* Ni4Cu3In [Pmma]: r2SCAN meta-GGA nickel 3d occupation number per atom 9.0, mean energy of the filled nickel 3d states measured from the Fermi level -1.48 eV, copper 3d occupation number per atom 9.7, mean energy of the filled copper 3d states measured from the Fermi level -2.89 eV, indium 5s occupation number per atom 1.3, mean energy of the filled indium 5s states measured from the Fermi level -6.77 eV
* FrLiF2 [C2/c]: r2SCAN meta-GGA VB1–VB2 splitting 0.00 eV
* Pd3Ag2Au3 [Immm]: r2SCAN meta-GGA volume per atom 16.4 Å³ per atom
* TiTa3Al2C2 [P3m1]: r2SCAN meta-GGA interband contribution to ε2 at 3 eV 17, interband contribution to ε2 at 5 eV 10
* C14H12O2Se [C2/c]: r2SCAN+rVV10 Pugh's ratio B/G 2.78, longitudinal elastic wave velocity (vl) 3.45 km s⁻¹, vt 1.70 km s⁻¹, mean sound velocity vm 1.91 km s⁻¹, Debye temperature θD 267 K, amorphous limit of the lattice thermal conductivity 0.84 W/m·K
* Fe2Co3Al [Cmmm]: r2SCAN meta-GGA logarithmic volume derivative of the magnetic moment 0.30, bulk modulus B 204 GPa
* Sc4Bi2PSe [P2/m]: r2SCAN meta-GGA color coordinate L* 71, CIELAB a* -2, b* -3, C* value in CIELAB color space 4
* β-metaboric acid: r2SCAN+rVV10 shear modulus μ 25.8 GPa, tensile modulus 61.1 GPa, Poisson coefficient 0.19, mass density 2.17 g/cm3, bulk modulus B 23.3 GPa, A^U 6.3; vs measured: density 2.045 g/cm³ (monoclinic, single crystal)
* Co5Ir [Amm2]: r2SCAN meta-GGA site-resolved magnetic moment (Ir) 0.61 μ_B
* Cs4FeO3 [P-1]: r2SCAN+U+rVV10 Pugh's ratio B/G 3.07, longitudinal elastic wave velocity (vl) 2.89 km s⁻¹, vt 1.38 km s⁻¹, mean sound velocity vm 1.55 km s⁻¹, Debye temperature θD 156 K, amorphous limit of the lattice thermal conductivity 0.36 W/m·K
* Lu6MoSb2 [P-62m]: r2SCAN+rVV10 interband contribution to ε2 at 3 eV 10, interband contribution to ε2 at 5 eV 9.0
* VRh3Ge2 [Imma]: r2SCAN meta-GGA density of states at the Fermi level 0.34 per eV per atom